[PBEsol] Cs2SnH5F (I4mm): median photon energy of the optical transitions = 7.396 eV, harmonic average of the effective mass of holes over crystal directions = 1.341 mₑ
[PBEsol+D3(BJ)] ordered CdSi₀.₅Ge₀.₅P₁.₅Sb₀.₅ (P1) (remark: doubtful: it includes the strain energy of another functional's geometry): ΔHf = 0.0 eV per atom